We ran r2SCAN meta-GGA on Pd2CuAl (P4/mmm) and found that its N(E) within ~0.2 eV of E$_F$ is 0.192 states/eV per atom, its avg. Fermi velocity v$_F$ is 7.236 10⁵ m/s, its ħω_p (directional average) is 4.927 eV, its Drude ħω_p (ab-plane component) is 4.294 eV, its Drude plasma energy ħω_p along the c axis is 5.995 eV and its ρ × λ (directional average) is 17.41 10⁻¹⁶ Ω m².
We ran DD-r²SCANH on InAlS2 (Ima2) and found that its calculated band gap E$_g$ is 2.05 eV.
We ran DFT (PBEsol) on MoVSi (#129) and found that its frequency of the lowest Γ-point optical mode (negative values denote imaginary frequencies) is 126.4 cm⁻¹.
We ran DFT (PBEsol) on AgIrS$_2$ (#164) and found that its heat of formation is -0.20 eV atom⁻¹.
When CoSnCl5F (P1) is calculated with DFT (PBEsol), the net magnetization is 0.38 μ_B/atom.
We ran TM on NbIrCo (P63/mmc) (at 12 GPa) and found that its cell volume per atom is 13.2 Å^3/atom.
We ran optB88-vdW on Ti$_2$NbCu$_6$ (#191) (remark: doubtful: it includes the strain energy of another functional's geometry) and found that its heat of formation is -0.08 eV atom⁻¹.
We ran HSE06+D3(BJ) on HfPtSe3Te (P3m1) and found that its cell volume per atom is 23.0 Å^3/atom.
We ran r²SCAN+SOC on Hf$_5$Zn (#189) and found that its N(E) within ~0.2 eV of E$_F$ is 0.670 states/eV per atom.
We ran r2SCAN meta-GGA on Ta4GeSn3 (P-43m) and found that its frequency of the lowest Γ-point optical mode (negative values denote imaginary frequencies) is -46.46 cm⁻¹.
We ran SOGGA on Ag$_2$Pd$_2$Ni (#10) and found that its cell volume per atom is 14.4 Å^3/atom.
When Ti$_6$AgSn (#187) is calculated with r2SCAN meta-GGA, the unit cell dimension a is 5.809 Å, the lattice parameter c is 4.775 Å, the ρ$_{calc}$ is 6.114 g/cm3 and the average nearest-neighbor distance is 2.884 Å.
When CuSbS (#31) is calculated with PBEsol+SOC, the N(E) within ~0.2 eV of E$_F$ is 0.352 states/eV per atom.
When SrCu$_2$Sn$_2$ (#12) (+2% [001] uniaxial strain) is calculated with r2SCAN meta-GGA, the distance from Sr to its farthest first-shell neighbor is 3.844 Å and the avg. transverse strain ε$_T$ is -0.526 %.
When ordered CdGe$_{0.5}$Sn$_{1.5}$Se$_3$ (#12) is calculated with DFT-LDA, the calculated band gap E$_g$ is 0.00 eV.
We ran WC on Mo$_3$Rh$_2$Cu$_3$ (#115) and found that its N(E) within ~0.2 eV of E$_F$ is 0.795 states/eV per atom.